Computed values

rigid-ion Morse (force field) run on MgZnO2 (space group P3m1), +3% biaxial strain in the (0001) plane (remark: doubtful: it relaxed to a cell whose proportions differ from the given one's by over 8%) finished: strain energy = -5.356 meV/atom, avg. in-plane stress (+ = tension) = -11.15 GPa
PBEsol run on MoS2Te2W, two-dimensional structure, strained +2% along both in-plane axes finished: strain energy = 9.651 meV/atom, average in-plane stress (tensile positive) = 2.438 N/m
PBEsol run on cubic BaO3Zr, +2% (111) biaxial strain finished: strain energy = 10.91 meV/atom, avg. in-plane stress (+ = tension) = 5.851 GPa
EAM (force field) run on Ni5Al3 (space group Cmmm), -3% biaxial strain in the (001) plane finished: strain energy = 18.96 meV/atom, avg. in-plane stress (+ = tension) = -9.249 GPa
RPBE run on SbScSe2Te, two-dimensional structure, strained +2% along both in-plane axes finished: strain energy = 5.720 meV/atom, average in-plane stress (tensile positive) = 1.590 N/m
rigid-ion Morse (force field) run on O9Sr3Ti2Zr (space group P4/mmm), +3% (001) biaxial strain finished: strain energy = 22.11 meV/atom, avg. in-plane stress (+ = tension) = 8.559 GPa
PET-OMat-S (machine-learned potential) run on GeSn7 (space group P-43m), -0.8% uniaxial strain along [110] finished: strain energy = 0.449 meV/atom, uniaxial stress σ (positive in tension) = -0.480 GPa
SevenNet-l3i5 (machine-learned potential) run on cubic Heusler GaMn3, +1% (001) biaxial strain, out-of-plane dimension fixed (remark: not the ground state) finished: strain energy = 0.810 meV/atom, avg. in-plane stress (+ = tension) = 1.040 GPa